| Crystal | Theory | Separation work [J/m²] | Minimum atom–atom distance between film and substrate [Å] | Interfacial dipole [eV] |
|---|---|---|---|---|
| cubic K2PtCl6(111) on a cubic Cs2TeBr6(111) substrate | r2SCAN+rVV10 | 0.232 | 3.30 | -0.00208 |